DFT results

With r2SCAN-D4//ωB97X-D3(BJ), we obtain for the gas-phase dissociative electron attachment e⁻ + BF3(NHMe2) → BF2(NHMe2) + F⁻ (remark: not checked against measurements) a thermodynamic threshold (T = 0 K) of 3.90 eV.
With ωB97M-V//ωB97X-D3(BJ), we obtain for dissociative electron ionisation of an isolated HCO molecule giving neutral CH, O⁺ and 2 outgoing electrons (remark: not checked against measurements; unsure, as CCSD(T) disagrees) a thermodynamic threshold (T = 0 K) of 22.07 eV.
Calculations on the GeF2Cl + Cl⁻ channel of DEA to gaseous GeF2Cl2 with ωB97M-V//ωB97X-D3(BJ) (remark: not checked against measurements) yield a thermodynamic threshold (T = 0 K) of 0.32 eV.
With PBE0-D3(BJ)//ωB97X-D3(BJ), we obtain for the gas-phase dissociative ionization e⁻ + MePO3H2 → CH2P(O)(OH)2 + H⁺ + 2 e⁻ (parent molecule: methylphosphonic acid) (remark: not checked against measurements) a thermodynamic threshold (T = 0 K) of 17.92 eV.
Calculations on the gas-phase dissociative electron attachment e⁻ + Cu(OiPr) → Cu⁻ + OiPr with CCSD(T)//ωB97X-D3(BJ) (remark: not checked against measurements) yield a thermodynamic threshold (T = 0 K) of 1.66 eV.
With ωB97M-V//ωB97X-D3(BJ), we obtain for the gas-phase dissociative electron attachment e⁻ + AlH3(NEtMe2) → AlH2(NEtMe2)⁻ + H (remark: not checked against measurements) a thermodynamic threshold (T = 0 K) of 3.46 eV.
Calculations on the gas-phase ion-pair formation e⁻ + Bi(vinyl)3 → Bi(vinyl)2⁺ + C2H3⁻ + e⁻ with B2GP-PLYP-D3(BJ)//ωB97X-D3(BJ) (remark: not checked against measurements) yield a thermodynamic threshold (T = 0 K) of 8.72 eV.
Calculations on the gas-phase DI channel e⁻ + WHF2 → 2e⁻ + WHF⁺ + F with B2GP-PLYP-D3(BJ)//ωB97X-D3(BJ) (remark: not checked against measurements; a ground state's spin is unsure) yield a thermodynamic threshold (T = 0 K) of 14.15 eV.